Calculated properties

We ran DFT (r2SCAN) on the (0001) surface of Ti4Fe3Co (R-3m) and found that its surface energy is 2.58 J/m².

When MgMnW3N5 (P63mc) is calculated with DFT (r2SCAN), the net moment is 0.00 μB per atom.

We ran DFT (r2SCAN) on the (011̄2) facet of CaZrSb₂ (#164) and found that its surface energy is 0.74 J/m².

We ran r2SCAN+rVV10 on the (102̄) facet of Ni₄Ge₃Si (#11) (no spin) and found that its surface energy is 1.83 J/m².